At the r2SCAN+rVV10 level, TiTa$_2$Mo in Immm shows a V/N of 17 Å³ per atom.

At the DFT (r2SCAN) level, Ti6C2O in C2/m shows a V/N of 13 Å³ per atom.

At the DFT (r2SCAN) level, Mn$_3$Al$_5$ in P4/mmm shows a V/N of 14 Å³ per atom.

At the r2SCAN+rVV10 level, Ca$_6$TiO$_8$ in Fm$\bar{3}$m shows a V/N of 14 Å³ per atom.

At the DFT (r2SCAN) level, Bi$_2$CoO$_6$ in P321 shows a V/N of 12 Å³ per atom.

At the DFT (r2SCAN) level, Ir$_2$HfSi in Pnma shows a V/N of 15 Å³ per atom.

According to rev-vdW-DF2, ZrSeS in P$\bar{3}$m1 has a V/N of 24 Å³ per atom.

At the DFT (r2SCAN) level, Ga3AlN4 in Cm shows a V/N of 11 Å³ per atom.